BaSiH6 (R-3m)
functional: r2SCAN + spin-orbit coupling
valence spin splitting: 0.00 meV
valence spin splitting coefficient α: 0.00 eV Å
conduction spin splitting: 0.00 meV
conduction spin splitting coefficient α: 0.00 eV Å

C14H10O4N2 (P-1, no. 2)
functional: r2SCAN + spin-orbit coupling
valence spin splitting: 0.00 meV
valence spin splitting coefficient α: 0.00 eV Å
conduction spin splitting: 0.00 meV
conduction spin splitting coefficient α: 0.00 eV Å